RPBE//r²SCAN+rVV10 gives a neutral Ga atom on Si's site in Si(001)-(2×1)-Br surface (2.36 nm² simulation cell) (remark: r2SCAN+rVV10 missed its lab check) an energy change on moving the atom from the ninth to the sixth layer of -0.02 eV and a segregation energy from layer 9 to the outermost layer with the Br at that surface site desorbed as ½ Br$_2$, negative if favored of 0.49 eV.